Computed values

Compound, Symmetry, Case, Functional, Remark, Result
CuF₆NiSr, "C2, No. 5", "neutral F vacancy defect (site 3 of 3), 27-atom supercell", r2SCAN+rVV10, -, net spin moment of the cell 8 μB; largest spin moment on one atom 1.756 μB
Cs₃CuRb₂Sb₂, "R3̄m, No. 166", "neutral Cs vacancy defect (next to 4 Cs, 3 Cu, 4 Rb and 3 Sb), 32-atom supercell", r²SCAN, -, net spin moment of the cell 1 μB; largest spin moment on one atom 0.050 μB
Cs₃MnO₃, "P1, No. 1", "Sr on the Cs site (5-fold site), 1 in every 12 substituted", r²SCAN, -, net spin moment of the cell 1 μB; largest spin moment on one atom 3.231 μB
Cu₃Se₄V, "P4̄3m, No. 215", "Zn on the Cu site, 1 in every 12 substituted", GGA-PBEsol, -, net spin moment of the cell 1.004 μB; largest spin moment on one atom 0.531 μB
4H-SZn, "P6₃mc, No. 186", "Re on the Zn site (site 2 of 2), 1 in every 16 substituted", GGA-PBEsol, -, net spin moment of the cell 0.933 μB; largest spin moment on one atom 0.369 μB
Ba2OTe, P4/nmm, "Sb substituting for Te, 25% Sb", GGA-PBEsol, "doubtful: the moment doesn't fit the electron count, so bands are partly filled on this k-mesh", net spin moment of the cell 0.750 μB; largest spin moment on one atom 0.195 μB
Ba₅Bi₂O₂, "P4/mmm, No. 123", "neutral O vacancy defect, 36-atom supercell", DD-r2SCANH, doubtful, net spin moment of the cell 0.000 μB
FrCrSe2, R3m, "As substituting for Se (site 1 of 2), 1 in 14", HSE, -, net spin moment of the cell 20 μB; largest spin moment on one atom 3.279 μB